| compound | system | functional | remark | ΔEB(Zn 1s, initial state) with respect to the pristine-film Zn average [eV] | initial-state chemical shift of the Zn 1s XPS binding energy from the same atom's defect-free value [eV] |
|---|---|---|---|---|---|
| amorphous InGaZnO4 | Zn atom (bonded to 4 O; 3.72 Å from the defect) at interstitial H (charge -1; as H on metal; nearest metals Zn at 1.7 Å, Zn at 1.7 Å, Zn at 2.6 Å, Zn at 2.8 Å and Zn at 3.3 Å) | r²SCAN | not checked against measurements; a learned potential made the glass; usually not the lowest form at this charge; includes a lasting rearrangement of the glass; without the cell's charged background, about 0.2 eV higher per unit of positive charge; with the core hole its sign may differ | -0.19 | -0.15 |